First-principles data

HSE06 predicts that rhombohedral Mg₂RuGa₃ (space group R3̄m) (-3% biaxial strain in the (0001) plane, other dimensions held) (remark: without LO-TO splitting) has a maximum zone-center phonon frequency (no LO-TO splitting) of 352 1/cm. GGA-PBEsol predicts that tetragonal CaAuMnSi₂ (space group I4̄m2) (remark: without LO-TO splitting) has a maximum zone-center phonon frequency (no LO-TO splitting) of 383 1/cm.